Calculated properties

Calculations on ordered In0.5Ga0.5Te (R-3m, rhombohedral) with MS2 yield a DOS near E_F (about ±0.2 eV) of 0.398 states/eV per atom and a Fermi velocity averaged over the Fermi surface of 9.703 10⁵ m/s. With DFT (PBEsol), we obtain for ZrCoH3 (Cmcm, orthorhombic) a DOS near E_F (about ±0.2 eV) of 0.465 states/eV per atom, a DOS spin polarization near E_F of 4.26 % and a largest local spin magnetic moment μ_spin of 0.268 Bohr magnetons. With DFT (PBEsol), we obtain for the HfMoSi (1 0 0) surface (Pnma, orthorhombic) (10.4 Å film) a DOS near E_F (about ±0.2 eV) of 0.642 states/eV per atom. With r²SCAN+D3(BJ), we obtain for the (10-10) surface of Lu4IrCuZn2 (R-3m) (6.9 Å film) a DOS near E_F (about ±0.2 eV) of 0.569 states/eV per atom. With DFT (PBEsol), we obtain for the NiTi2 (1 1 1) surface (Fm-3m, cubic) (6.7 Å film) a DOS near E_F (about ±0.2 eV) of 2.033 states/eV per atom. With DFT (PBE), we obtain for the BaPtSi (0 0 1) surface (P213, cubic) (9.9 Å film) a DOS near E_F (about ±0.2 eV) of 0.505 states/eV per atom. Calculations on the 4H hexagonal Ag (10-10) surface (7.6 Å film) with SCC-DFTB (tight binding) yield a DOS near E_F (about ±0.2 eV) of 0.365 states/eV per atom. Calculations on the NiAs-type PtBi (11-20) surface (4.3 Å film) with DFT-LDA yield a DOS near E_F (about ±0.2 eV) of 0.468 states/eV per atom. Calculations on the (11-20) surface of MnFeTe2 (P-3m1) (6.1 Å film) with DFT (PBEsol) (remark: doubtful) yield a DOS near E_F (about ±0.2 eV) of 0.662 states/eV per atom and a DOS spin polarization near E_F of -17.35 %. Calculations on the trigonal Ti2C (11-20) surface (R-3m, rhombohedral) (4.6 Å film) with DFT (PBE) yield a DOS near E_F (about ±0.2 eV) of 1.190 states/eV per atom. With DFT (PBEsol), we obtain for the hexagonal YSi2 (11-20) surface (8.1 Å film) (remark: doubtful) a DOS near E_F (about ±0.2 eV) of 0.289 states/eV per atom. Calculations on TiTaO4 (I-4m2, tetragonal) with DFT (PBEsol) yield a DOS near E_F (about ±0.2 eV) of 0.690 states/eV per atom, a DOS spin polarization near E_F of 87.71 % and a largest local spin magnetic moment μ_spin of 0.639 Bohr magnetons. Calculations on NiAs-type CrSb with DFT-LDA yield a DOS near E_F (about ±0.2 eV) of 0.551 states/eV per atom, a Fermi velocity averaged over the Fermi surface of 4.749 10⁵ m/s, a DOS spin polarization near E_F of 27.85 % and a largest local spin magnetic moment μ_spin of 3.006 Bohr magnetons. In the lab, it shows an ordered moment of 2.7 μB (hexagonal, for Cr, neutron diffraction). Calculations on the AgCuAl (11-20) surface (R3m, rhombohedral) (7.2 Å film) with DFT (PBE) yield a DOS near E_F (about ±0.2 eV) of 0.390 states/eV per atom. With DFT (PBE), we obtain for Ni5Li4Ga (P4/m, tetragonal) (remark: doubtful) a DOS near E_F (about ±0.2 eV) of 0.513 states/eV per atom. Calculations on the Au4Ag (0 0 1) surface (C2/m, monoclinic) (6.1 Å film) with PBE+D3 yield a DOS near E_F (about ±0.2 eV) of 0.322 states/eV per atom. Calculations on the (100) surface of Ti5NbN6 (C2/m) (4.5 Å film) with optB88-vdW (remark: doubtful) yield a DOS near E_F (about ±0.2 eV) of 0.544 states/eV per atom. With DFT (PBEsol), we obtain for the ordered W0.5Mo0.5N (10-10) surface (P-3m1, trigonal) (9.8 Å film) a DOS near E_F (about ±0.2 eV) of 0.458 states/eV per atom. With DFT (PBE), we obtain for the (11-20) surface of NiFe (R-3m) (4.9 Å film) a DOS near E_F (about ±0.2 eV) of 1.034 states/eV per atom, a DOS spin polarization near E_F of -65.37 % and a largest local spin magnetic moment μ_spin of 3.071 Bohr magnetons. Calculations on the ordered PtGe0.5Si0.5 (0 1 0) surface (P21/m, monoclinic) (3.6 Å film) with DFT (PBEsol) yield a DOS near E_F (about ±0.2 eV) of 0.611 states/eV per atom. With DFT (PBE), we obtain for the HfZrN (1 0 0) surface (Pmn21, orthorhombic) (4.9 Å film) a DOS near E_F (about ±0.2 eV) of 0.931 states/eV per atom. Calculations on the MoP2 (0 1 0) surface (Cmc21, orthorhombic) (11.1 Å film) with DFT (PBEsol) yield a DOS near E_F (about ±0.2 eV) of 0.267 states/eV per atom. Calculations on the Si2CGe (11-20) surface (R3m, rhombohedral) (8.4 Å film) with DFT (PBEsol) yield a DOS near E_F (about ±0.2 eV) of 0.293 states/eV per atom. Calculations on a 2D slab of HfTe2 (P-3m1, trigonal) (3 layers) with DFT-LDA yield a DOS near E_F (about ±0.2 eV) of 0.289 states/eV per atom. Calculations on the hcp Zr (11-20) surface (4.8 Å film) with DFT (PBE) yield a DOS near E_F (about ±0.2 eV) of 1.757 states/eV per atom. Calculations on the Ru (0 0 1) surface (Fm-3m, cubic) (20.7 Å film) with DFT (PBE) (remark: doubtful) yield a DOS near E_F (about ±0.2 eV) of 1.252 states/eV per atom. With DFT (PBE), we obtain for Ru3Sb (Pm-3m, cubic) a DOS near E_F (about ±0.2 eV) of 1.683 states/eV per atom. Calculations on the (001) surface of CrB-type CaSi (Cmcm) (11.7 Å film) with PW91 (remark: doubtful) yield a DOS near E_F (about ±0.2 eV) of 0.225 states/eV per atom. Calculations on the LiNiSSe (11-20) surface (P3m1, trigonal) (6.9 Å film) with PBE+rVV10L yield a DOS near E_F (about ±0.2 eV) of 0.523 states/eV per atom. Calculations on fcc Au with r2SCAN meta-GGA yield a DOS near E_F (about ±0.2 eV) of 0.276 states/eV per atom and a Fermi velocity averaged over the Fermi surface of 14.15 10⁵ m/s. Calculations on BaIn2SiGe (I4mm) with r2SCAN meta-GGA (remark: doubtful) yield a DOS near E_F (about ±0.2 eV) of 0.322 states/eV per atom. Calculations on ZrSi2 (Cmcm, orthorhombic) with DFT (PBEsol) yield a DOS near E_F (about ±0.2 eV) of 0.222 states/eV per atom.